DFT results

Compound  Space group  Case  Method  Formation enthalpy [eV]
triclinic AlGa<sub>3</sub>N<sub>2</sub>Sb<sub>2</sub>  P1, No. 1  neutral vacant antimony site (next to 2 Al, 2 Ga and 4 Sb), supercell size: 32 atoms, reference: pure elements  GGA-PBEsol  0.85
cubic Ga<sub>2</sub>Ti<sub>6</sub>O  Fm-3m, No. 225  neutral vacant oxygen site, supercell size: 36 atoms, reference: pure elements  MACE-MPA-0 (machine-learned potential)  5.77